With rev-vdW-DF2, we obtain for Hf substituted for one Mo atom 2.3 Å beneath the Mo/Si-terminated tetragonal MoSi2(110) surface a height h of Hf above the top atoms of the bare surface of -2.16 Å, an off-center displacement of Hf of 0.15 Å, a minimum Hf–Si interatomic distance of 2.67 Å, a minimum Hf–Mo interatomic distance of 3.07 Å, a Bader charge on Hf of 1.18 e and a Δr_max (host atoms) of 0.25 Å. With rev-vdW-DF2, we obtain for substitutional Hf at the Ru site 4.2 Å below the Al/Ru-terminated RuAl(110) surface a height h of Hf above the top atoms of the bare surface of -4.11 Å, an off-center displacement of Hf of 0.11 Å, a minimum Hf–Al interatomic distance of 2.75 Å, a minimum Hf–Ru interatomic distance of 2.78 Å, a Bader charge on Hf of 1.12 e and a Δr_max (host atoms) of 0.30 Å.